Task: estimate the r2SCAN+rVV10 result for the band of the rock of NH2 bonded to Si (mixed with the motion of the slab's own bonds; 7 modes per cell) at the reacting site before the step N-H* + HfCl4 → N-HfCl3* + HCl on (101) surface of α-cristobalite SiO2 with 4.9 NH2 groups per nm² (1.6 nm² per periodic cell) (remark: not checked against measurements; one of several forms of this termination).
Answer: absolute IR intensity A per cell (E-field perpendicular to the surface) 110 km/mol

Task: estimate the PBEsol result for the band of the Ru-C stretch of CH bonded to two C and Ru (2 modes per cell) at the reacting site after the step N-H* + RuCp2 → N-Ru(C5H5)* + CpH on (0001)-oriented β-Si3N4 with 6.0 NH2 and 6.0 NH surface species per nm² (1.5 nm² per periodic cell) (remark: not checked against measurements; the product may have lower forms; less sure, as it couples to atoms that were held; rough, from few k-points).
Answer: sum of the two in-plane components of the infrared intensity per cell 30 km/mol

Q: What does r2SCAN+rVV10 give for the band of the symmetric C-H stretch of CH2 bonded to C and Zn (mixed with the C-H stretch of CH3 bonded to C; one mode per cell) at the reacting site after the step ZnEt2 → ZnEt* + Et* on Ru(0001) covered by a quarter monolayer of hcp-hollow O in a (2×2) structure (1.0 nm² per periodic cell) (remark: not checked against measurements; the product may have lower forms)?
A: The absolute IR intensity A per cell (E-field perpendicular to the surface) is 7.8 km/mol.

Q: What does r2SCAN+rVV10 give for the band of the Si-O stretch of OH bonded to Si (5 modes per cell) at the reacting site before the step O-H* + SiMe3(NMe2) → O-SiMe3* + HNMe2 on Si(111), with one OH on each top Si atom (1.2 nm² cell) (remark: not checked against measurements; an idealized termination)?
A: The absolute IR intensity A per cell (E-field perpendicular to the surface) is 220 km/mol.

Q: What does rev-vdW-DF2 give for the band of the bend of OH bonded to two Al and Ru (the higher in wavenumber of 2 such; one mode per cell) at the reacting site after the step Ru(chd)(CO)3 → Ru(chd)(CO)2* + CO (chd = 1,3-cyclohexadiene) on hydroxylated α-Al2O3(0001), with 15.3 bridging OH per nm² (1.4 nm² cell) (remark: not checked against measurements; the product may have lower forms)?
A: The absolute IR intensity A per cell (E-field perpendicular to the surface) is 31 km/mol.

Task: estimate the rev-vdW-DF2 result for the band of the O-H stretch of OH bonded to two Hf and Mo (one mode per cell) at the reacting site before the step O-H* + O-MoO2Cl* → (O)2MoO2* + HCl (earlier: MoO2Cl2 binds at O-H and loses Cl as HCl) on hydroxylated m-HfO2(001) (7.6 μ-OH per nm²) (1.1 nm² per periodic cell) (remark: not checked against measurements).
Answer: absolute IR intensity A per cell (E-field perpendicular to the surface) 5.4 km/mol